DFT results

ruthenium aluminide (Pm-3m), Ar on Ru's site near Ru on Al's site by PBEsol (remark: not checked against measurements; may not be converged with the cell's size; it's magnetic in only some functionals) -> formation energy relative to the Ar_Al substitution -0.21 eV